First-principles data

With r²SCAN+rVV10, we obtain for the reaction Ta(NMe2)5 → Ta(NMe2)4* + NMe2* (Ta(NMe2)5 = pentakis(dimethylamido)tantalum) on clean (0001) facet of Co (slab cell with a surface area of 0.84 nm²) (remark: crowded by its periodic images) an atoms-in-molecules (AIM) charge of the reacting Co atom at the transition state of 0.02 e, an atoms-in-molecules (AIM) charge of the reacting Ta atom at the transition state of 2.36 e and an atoms-in-molecules (AIM) charge of the reacting N atom at the transition state of -1.17 e.
Calculations on the reaction Co(C5H5)(CO)* → Co(C5H5)* + CO* (further dissociation; following CoCp(CO)2 → Co(C5H5)(CO)* + CO*; the grafted Co is bonded to three Ru of the surface) on bare Ru(0001) (1.01 nm² cell) with r²SCAN+rVV10 (remark: a structure isn't fully relaxed) yield a Bader partial charge of the reacting cobalt atom at the transition state of 0.48 e and a Bader partial charge of the reacting carbon atom at the transition state of 0.82 e.
Calculations on the reaction HfCl4 → HfCl3* + Cl* at a full inhibitor layer of acetylacetone (enol) (bound by Hacac + OH* → C5H7O2* + H2O; 2.8 per nm²) on wurtzite-type CoO(0001) surface with a bridging OH coverage of 5.7 nm⁻² (model of the native oxide of Co) (slab cell with a surface area of 1.40 nm²) with r²SCAN+rVV10 (remark: an unconfirmed saddle) yield an atoms-in-molecules (AIM) charge of the reacting Co atom at the transition state of 1.23 e, an atoms-in-molecules (AIM) charge of the reacting O atom at the transition state of -1.23 e, an atoms-in-molecules (AIM) charge of the reacting Hf atom at the transition state of 2.52 e and an atoms-in-molecules (AIM) charge of the reacting Cl atom at the transition state of -0.69 e.
Calculations on the reaction CoCp(CO)2 → Co(C5H5)(CO)* + CO* (dissociative adsorption) on unpassivated Rh(111) surface (lateral cell area of 0.99 nm²) with r²SCAN+rVV10 (remark: r2SCAN+rVV10's magnetism here may be an artefact) yield a Bader partial charge of the reacting cobalt atom at the transition state of 0.63 e and a Bader partial charge of the reacting carbon atom at the transition state of 0.91 e.